First-principles data

The (100) surface of Fe2PtNi (I-4m2) (3.7 Å film) was studied in r²SCAN, where its mean density of states in a window of roughly ±0.2 eV centred on EF equals 0.857 states/eV per atom, its spin polarization P close to the Fermi level equals -59.21 % and its largest local magnetic moment (spin contribution) equals 3.199 Bohr magnetons.
A (110) slab of tetragonal Sc₅Ru₄Au (P4/mmm) (9.1 Å slab) was studied in r²SCAN-L, where its mean density of states in a window of roughly ±0.2 eV centred on EF equals 0.827 states/eV per atom.
A (110) slab of tetragonal Mg₃RhAg₂ (P4/mmm) (11.2 Å slab) was studied in r²SCAN+SOC, where its mean density of states in a window of roughly ±0.2 eV centred on EF equals 0.357 states/eV per atom.
A (110) slab of tetragonal Ag₃Cu₂ (P4mm) (6.1 Å slab) was studied in PBEsol (remark: doubtful), where its mean density of states in a window of roughly ±0.2 eV centred on EF equals 0.275 states/eV per atom.
Within PBEsol, a (010) slab of orthorhombic Mg₂Rh (Cmcm) (13.6 Å slab) is found to have a mean density of states in a window of roughly ±0.2 eV centred on EF of 0.323 states/eV per atom.
Within PBEsol, a (101̄0) slab of D019 Ti₃Sn (10.1 Å slab) is found to have a mean density of states in a window of roughly ±0.2 eV centred on EF of 1.439 states/eV per atom.
Within r²SCAN+rVV10, a (100) slab of monoclinic Hf₂CoSn (P2₁/m) (16.3 Å slab) is found to have a mean density of states in a window of roughly ±0.2 eV centred on EF of 0.692 states/eV per atom.
A (101̄0) slab of rhombohedral RuCoNi₂ (R3̄m) (6.6 Å slab) was studied in optPBE-vdW, where its mean density of states in a window of roughly ±0.2 eV centred on EF equals 1.594 states/eV per atom, its spin polarization P close to the Fermi level equals -38.46 % and its largest local magnetic moment (spin contribution) equals 1.829 Bohr magnetons.
A (010) slab of orthorhombic Ag₂GeSbS₄ (Pmn2₁) (12.0 Å slab) was studied in HISS, where its mean density of states in a window of roughly ±0.2 eV centred on EF equals 0.113 states/eV per atom.
A (001) slab of orthorhombic LaFeSi₂ (Cmcm) (10.0 Å slab) was studied in HSE12s, where its mean density of states in a window of roughly ±0.2 eV centred on EF equals 0.291 states/eV per atom, its spin polarization P close to the Fermi level equals 33.65 % and its largest local magnetic moment (spin contribution) equals 3.055 Bohr magnetons.
Within AM05, a (010) slab of monoclinic Ca₆O₅F (C2/m) (10.1 Å slab) is found to have a mean density of states in a window of roughly ±0.2 eV centred on EF of 0.187 states/eV per atom.
Within HSEsol+SOC, a (112̄0) slab of hexagonal LaTaSi₃ (P6₃/mmc) (12.4 Å slab) is found to have a mean density of states in a window of roughly ±0.2 eV centred on EF of 0.438 states/eV per atom.
Within HSE06, the (10-10) surface of CaScSe2 (R-3m) (5.7 Å film) is found to have a mean density of states in a window of roughly ±0.2 eV centred on EF of 0.602 states/eV per atom.
Within HSE06, a (112̄0) slab of hexagonal V₄AlC₂P (P6̄m2) (7.4 Å slab) is found to have a mean density of states in a window of roughly ±0.2 eV centred on EF of 0.391 states/eV per atom.
Within rVV10, a 2D sheet of monoclinic TaMo₂S₃Se₃ (Cm) (1L) is found to have a mean density of states in a window of roughly ±0.2 eV centred on EF of 0.409 states/eV per atom.
Within WC, a (0001) slab of hexagonal CrRu₃ (P6₃/mmc) (4.2 Å slab) is found to have a mean density of states in a window of roughly ±0.2 eV centred on EF of 1.148 states/eV per atom.
Within PBEsol, a (010) film of TiSiO4 (about 9 Å thick (on the ordered crystal's own axes), with Se for the outermost O) is found to have a mean density of states in a window of roughly ±0.2 eV centred on EF of 0.313 states/eV per atom, a spin polarization P close to the Fermi level of 49.33 % and a largest local magnetic moment (spin contribution) of 0.313 Bohr magnetons.
Within rev-vdW-DF2, a 2D sheet of monoclinic HfMoSn₃Se₁₀ (Cm) (2L) is found to have a mean density of states in a window of roughly ±0.2 eV centred on EF of 0.295 states/eV per atom.
The (100) surface of TiIn3 (I4/mmm) (4.2 Å film) was studied in HSE06 (remark: doubtful), where its mean density of states in a window of roughly ±0.2 eV centred on EF equals 0.672 states/eV per atom.
A (0001) slab of rhombohedral PdAu₂Zn₂ (R3̄m) (9.5 Å slab) was studied in HISS (remark: doubtful), where its mean density of states in a window of roughly ±0.2 eV centred on EF equals 0.191 states/eV per atom.
tetragonal WMoSi₂ (P4mm) was studied in optB86b-vdW, where its mean density of states in a window of roughly ±0.2 eV centred on EF equals 0.326 states/eV per atom and its average band velocity magnitude at EF equals 4.207 10⁵ m/s.
A (100) slab of tetragonal CoAgAl₂ (I4̄m2) (11.0 Å slab) was studied in v2-sregTM, where its mean density of states in a window of roughly ±0.2 eV centred on EF equals 0.375 states/eV per atom.
A (101̄0) slab of hexagonal TaWGe (P6̄2m) (18.3 Å slab) was studied in HSE12, where its mean density of states in a window of roughly ±0.2 eV centred on EF equals 0.302 states/eV per atom.
Within HSE06, a (100) slab of orthorhombic HfTi₂O (Cmmm) (4.6 Å slab) is found to have a mean density of states in a window of roughly ±0.2 eV centred on EF of 0.404 states/eV per atom.